formula, method, remark, log10 of the forward rate constant in s⁻¹ at 200 °C, log10 of the forward rate constant in s⁻¹ at 300 °C, log10 of the forward rate constant in s⁻¹ at 400 °C, "log₁₀(k_−1/s⁻¹), reverse step, per site with θ = 1 for each reacting adsorbate, T = 300 °C"
elementary step CH2CNHC* + * → CH2CNC* + H* on Rh(111), harmonic transition-state theory on rev-vdW-DF2, this method missed its lab check on barriers, 1.0, 3.1, 4.6, 1.7